formula & space group & system & functional & remark & ⁹⁵Mo hyperfine A-tensor eigenvalue with the smallest absolute value [MHz] & middle-magnitude principal component of the molybdenum-95 hyperfine interaction [MHz] & largest-magnitude principal component of the molybdenum-95 hyperfine interaction [MHz] & ⁹⁵Mo isotropic HFCC due to spin polarization of the core electrons [MHz] \\
\hline
diamond cubic Si & Fd-3m & interstitial Mo, charge +1, spin 1/2, about C3v symmetry, nucleus: Mo with 10 Si at 2.43 to 2.80 Å, part of the defect and with the most spin & HSE06 & transition-metal guests' couplings missed their lab check; sensitive to the k-mesh; rough, as it's sensitive to the k-mesh; the orbital term is left out, and may be large & 15.8 & 48.6 & 48.6 & 7.94 \\